First-principles data

Calculations on the Si_La–N_O center in A-La2O3 (net charge +2, at the O lattice position having 4 La atoms 2.37 to 2.45 Å away) with r2SCAN (remark: such values missed their lab check, which had only other elements) yield an initial-state La 3d BE shift vs. pristine bulk (one atom, 2.9 Å from defect center) of 0.26 eV, an initial-state La 3d core-level binding-energy shift relative to the perfect crystal (single atom 3.3 Å from the defect center, lower value of the 2 inequivalent sites at that distance) of 0.11 eV, an initial-state La 3d core-level binding energy shift relative to the pristine crystal for an atom 3.3 Å from the defect center (higher value of 2 inequivalent site types at that distance) of 0.23 eV, an initial-state La 3d BE shift vs. pristine bulk (one atom, 3.4 Å from defect center) of 0.10 eV, an initial-state La 3d BE shift vs. pristine bulk (one atom, 3.8 Å from defect center) of 0.50 eV and an initial-state La 3d BE shift vs. pristine bulk (one atom, 4.1 Å from defect center) of 0.27 eV.